Calculated properties

Formula; Symmetry; Case; Theory; Remark; Result; experiment
In2Ga3P2Sb3; Cm; -; PET-OMat-S+D3(BJ) (machine-learned potential); -; energy of formation -0.1 eV per atom; -
IrTa₃; Pm3̄n; -; HSE; doubtful: it includes the strain energy of another functional's geometry; energy of formation -0.6 eV per atom; -
TiCo8; I4/mmm; neutral Ti-on-Co antisite (next to 10 Co and 2 Ti), 27-atom cell, Ti-rich; r2SCAN+rVV10; doubtful: it includes the strain energy of another functional's geometry; defect formation energy -0.1 eV; -
TaNbMo2; P4/mmm; (110) surface, 6.8 Å film; r²SCAN; -; density of states within about 0.2 eV of the Fermi level 1.065 states/eV per atom; -
(112̄0) ZnPtSr surface; P6̄m2; 10.8 Å thick; LDA; -; density of states within about 0.2 eV of the Fermi level 0.397 states/eV per atom; -
lutetium fluoride; Pm3̄m; neutral interstitial Li atom, 32-atom host supercell, Lu-rich regime; PET-OMat-S+D3(BJ) (machine-learned potential); -; defect formation energy 0.0 eV; -
(110) Ir₄Sc₅Mg surface; P4/mmm; 8.9 Å thick; HISS; -; computed band gap 0.0 eV; -
Ti4Sb4TeSe3; C2; -; PET-MAD-S 1.6 (machine-learned potential); -; volume 22 Å³ per atom; -
Sn₂Si₃; I4̄m2; neutral antisite Sn on the Si sublattice (site 2 of 3), 30-atom supercell; AM05; -; computed gap between filled and empty levels 0.076 eV; -
Ca2Au3Zn4Al; P-4m2; -; GGA-PBEsol; -; density of states within about 0.4 eV of the Fermi level 0.423 states/eV per atom; -
TiNiLa₂O₆; R3̄; -; HSE; not the ground state; computed band gap 4.2 eV; -
Hf₂S₂SeTe; Pm; -; r2SCAN+D3(BJ); -; "lattice constant a 6.350 Å; lattice constant b 3.731 Å; lattice constant c 6.446 Å"; -
(100) SnAg₃ surface; I4/mmm; 8.4 Å thick; HSE; -; computed band gap 0.0 eV; bulk SnAg3 (Pmmn): band gap 0 eV (a metal, no gap)
Sr2Ag; C2/m; (001) surface, 7.5 Å film; GGA-PBEsol; -; work function 2.6 eV; -
(100) RuPS surface; P2₁/c; 16.0 Å thick; HSE; -; surface energy 1.4 J/m²; -
(110) Fe₄MnV₅ surface; P4/mmm; 6.0 Å thick; r²SCAN; doubtful; surface energy 2.4 J/m²; -
Sc₈N₅; R3̄m; neutral Sc vacancy (site 1 of 4), 52-atom supercell; r²SCAN; -; density of states within about 0.4 eV of the Fermi level 0.460 states/eV per atom; -
Co2Ni2GeSi3; Fmm2; (110) surface, 8.8 Å film; HSE; doubtful: it includes the strain energy of another functional's geometry; surface energy 1.1 J/m²; -
Sn₄TaTi; I4/mcm; Zr atom occupying a Ta lattice site, substitution level 1/4; WC; -; density of states within about 0.4 eV of the Fermi level 0.724 states/eV per atom; -
(100) Cu₂RbI₃ surface; Pnma; 13.9 Å thick; GGA-PBEsol; -; computed band gap 2.2 eV; -
MgAgZn2; I-4m2; (100) surface, 8.2 Å film; HSE; -; computed band gap 0.0 eV; -
Cs₃SO₄F; P4̄3m; neutral native O interstitial, 36-atom supercell; GGA-PBEsol; -; net spin moment of the cell 2 μB; -
Sn₃AgCu₂Sb₃; R3; -; r2SCAN+rVV10; -; energy of formation 0.1 eV per atom; -
(110) Al₂GeS surface; I4̄2d; 7.9 Å thick; HSE; -; computed band gap 1.3 eV; -